Calculated properties

crystal & space group & case & method & remark & result \\
\hline
ScBiS3 & R3c & +1.6% uniaxial strain along [1-100], other dimensions held & PBEsol & without LO-TO splitting & highest Γ-point phonon frequency 329 cm^-1 \\
WV & Fd$\bar{3}$m & +0.75% (111) biaxial strain & r2SCAN & - & lowest q = 0 optical phonon frequency ν$_{opt}$ (minus sign if imaginary) 189.8 cm^-1 \\
PbIn$_4$S$_3$ & I4/mmm & - & N12 & - & heat of formation -0.1 eV per atom \\
PdCuSb2 & P-3m1 & - & PET-OMAD-S (machine-learned potential) & - & K$_0$ 96 GPa \\
Cd$_3$HgSe$_3$Te & P3m1 & - & PET-OMat-S (machine-learned potential) & - & lowest q = 0 optical phonon frequency ν$_{opt}$ (minus sign if imaginary) 22.02 cm^-1 \\
Co2FeSi & Fm-3m & -3.6% uniaxial strain along [001] & LDA & - & average volume per atom 10 Å3/atom \\
OF$_2$ & I4$_1$/amd & - & rVV10 & - & calculated smallest valence-to-conduction band gap at the same k-point 2.404 eV \\
Ga$_3$NAs$_2$ & P3m1 & -1.2% (10$\bar{1}$0) biaxial strain & HSE06 & - & average volume per atom 19 Å3/atom \\
Ti4NbWAl6 & C2/m & - & r²SCAN-L & - & average volume per atom 16 Å3/atom \\
BiPb$_2$SbSe$_5$ & Cm & constrained to the Sn$_2$BiSbSe$_5$ lattice & r2SCAN & without LO-TO splitting & highest Γ-point phonon frequency 182 cm^-1 \\
Ra$_2$YPO$_6$ & Fm$\bar{3}$m & - & PBEsol & without LO-TO splitting & highest Γ-point phonon frequency 710 cm^-1 \\
Ta3Rh5 & Amm2 & on the lattice of Mo3Rh5 & r²SCAN+SOC & doubtful: the average over energy may be far from the value at the Fermi level itself, and can even change the other way & density of states N(E) averaged over approximately E$_F$ ± 0.2 eV 0.725 states/eV per atom \\